formula; symmetry; case; theory; result
trigonal ordered Cd0.25Zn0.75O; No. 156; -; PBE; E_f -1.3 eV/atom
trigonal Ga2YB3N6; No. 156; -; HSE06; theoretical band-gap energy 2.0 eV
rhombohedral Ta2NbW2C5; No. 166; (0001) biaxial strain, ε = +3%; PET-MAD-S 1.6 (machine-learned potential); cell volume per atom 11 Å3/atom
tetragonal B2NAs; No. 115; -1.5% [001] uniaxial strain, lateral dimensions fixed; PBE; "E(ε) − E(0) 3.059 meV atom⁻¹; longitudinal stress in uniaxial tension (+) or compression (−) -6.592 GPa"